First-principles data

1. rutile titanium dioxide, under 4.5 GPa pressure: PW91 (remark: doubtful: it includes the strain energy of another functional's geometry) ΔH relative to Fd$\bar{3}$m -382.8 meV/atom
2. SiO2 (I41/amd), at 1.5 GPa: DFT-LDA (remark: doubtful: it includes the strain energy of another functional's geometry) ΔH relative to Fd$\bar{3}$m -9.03 meV/atom